Computed values

1. monoclinic Ni3Sn2In2 [C2/m, #12]: DFT-r2SCAN ⟨d⟩ from the In site to its 5 NNs 2.678 Å